Compound	Space group	System	Functional	Remark	Result
Al₂Au₃Sr	Pnma	relaxed using the r2SCAN functional, b the shortest axis and a the longest	PBEsol + Boltzmann transport with a constant mean free path	the same calculation in r2SCAN missed its lab check; a component's sign depends on the scattering that is assumed	ordinary Hall coefficient for B ∥ a and ω_cτ ≪ 1 at 295 K (R_H < 0 for electrons) -1.47 ×10⁻¹⁰ m³/C; ordinary R_H at 295 K (H ∥ b, low-field limit, negative if electron-like) -6.05 ×10⁻¹⁰ m³/C; ordinary part of the weak-field Hall coefficient at 295 K for H//c (R_H < 0 if electron-like) -4.60 ×10⁻¹⁰ m³/C; ordinary ⟨R_H⟩ (295 K, B → 0, orientation average) -4.04 ×10⁻¹⁰ m³/C
amorphous mixed oxide of indium, gallium and zinc in the atomic proportions 1:1:2	-	O atom (bonded to 1 In and 2 Ga; 2.69 Å from the defect) at an O vacancy (charge +2; the missing O was bonded to 2 Ga and 1 Zn; nearest metals Ga at 1.7 Å, Zn at 1.9 Å, Ga at 1.9 Å, Zn at 3.3 Å and In at 3.3 Å)	HSE06 on r²SCAN geometries	such values missed their lab check; a learned potential made the glass; the structure isn't a minimum in HSE06; includes a lasting rearrangement of the glass	¹⁷O QCC (C_Q) 6.40 MHz